{"formula": "Ti3MoRu3Co", "sg": "P4mm", "case": "+2% biaxial strain in the (100) plane", "xc": "hybrid DFT (HSE06)", "remark": "doubtful", "V/N [Å³ per atom]": 15}
{"formula": "D019 WIr3", "case": "shear strain of +4.5% between the [11-20] and [1-100] directions", "xc": "DFT (LDA)", "electronic DOS in a window of about ±0.2 eV centered on the Fermi energy [states/eV per atom]": 0.556}
{"formula": "orthorhombic ZrZnPbAl", "sg": "Pmmm", "case": "under biaxial strain of -1.6% in the (001) plane", "xc": "GAM", "remark": "doubtful", "Fermi-surface average of vF [10⁵ m/s]": 5.851}
{"formula": "monoclinic Pb4PSbBr2", "sg": "P2/m", "xc": "HSE12s", "theoretical bandgap energy [eV]": 0.0}